hafnium titanate in P-4m2, under 3 GPa pressure by DFT (r2SCAN) => volume 10.2 Å³ per atom
ZnCd in Fd-3m by PET-OMat-S (machine-learned potential) => lowest optical phonon at the zone centre (negative if imaginary) 66.57 cm⁻¹
MgZnO2 in R-3m, (0001) in-plane biaxial strain of +1.6% by PBE+D3 => energy relative to the unstrained cell 5.077 meV/atom, mean in-plane stress, positive in tension 5.036 GPa
magnesium diboride in P6/mmm, using the AlB2 cell parameters by MACE-MPA-0 (machine-learned potential) (remark: without LO-TO splitting) => highest zone-center phonon frequency 763 cm⁻¹
MgSnAs2 in R3m, -1.5% uniaxial strain along [0001] by MACE-MPA-0 (machine-learned potential) => volume 28.5 Å³ per atom
Pt3Ni3GeSi2 in I-4m2, (001) plane strained biaxially by +1.5%, remaining dimensions unchanged by DFT-PBEsol => mean distance to the nearest neighbour 2.397 Å, shortest distance from Si to its first shell of neighbours 2.368 Å, longest distance from Si to its first shell of neighbours 2.409 Å
Ti3Al5 in Pmmm, (010) in-plane biaxial strain of +3% by EAM (force field) => energy relative to the unstrained cell 5.579 meV/atom, mean in-plane stress, positive in tension 1.477 GPa
cubic perovskite lead titanate by DFT (LDA) => shear modulus (Hill average) 105.6 GPa, Young's modulus (Hill average) 270.6 GPa, elastic constant C11 347.8 GPa, elastic constant C12 135.3 GPa, elastic constant C44 105.2 GPa [measured: C11 234 GPa (cubic paraelectric, 783 K), C44 62 GPa (cubic paraelectric, 783 K); PbTiO3 (P4mm): Young's modulus 81 GPa (298 K)]